First-principles data

| crystal | system | functional | remark | rise of the fragment of 1 Al and 1 Cl (at 103.03 fs) [Å] |
|---|---|---|---|---|
| rearranged form of amorphous Al2O3 with OH, then modified (OH replaced by Cl: 5.4 per nm²) | recoil ejection of AlCl from the surface, kick along the outward normal to the group fragment of 1 Al and 1 Cl as a whole with ligands that it shared with its neighbours, which has 3 Al-O and 1 Cl-Al bonds to the surface and whose Al lies 3.80 Å below the highest atom, 1.11 nm² cell at 0 K, one trajectory after a recoil of 28.84 eV | r²SCAN molecular dynamics | a learned potential made the glass | 6.52 |